Simulation summary

out-diffusion of nitrogen at the stepped (10-15) surface of ruthenium, 10 N adatoms per cell (9.9 nm⁻²), the most weakly bound one resurfacing from its preferred site at most 2.15 Å deep to its preferred surface site while the rest remain adsorbed; RPBE + harmonic transition-state theory on rescaled rev-vdW-DF2 geometries and vibrations (remark: not checked against measurements; rough, as the saddle is mainly a motion of other atoms; the saddle leads to a state with another adatom moved); rate constant at 200 °C expressed as log₁₀(k/s⁻¹): -1.7; rate constant at 300 °C expressed as log₁₀(k/s⁻¹): 0.9; rate constant at 400 °C expressed as log₁₀(k/s⁻¹): 2.7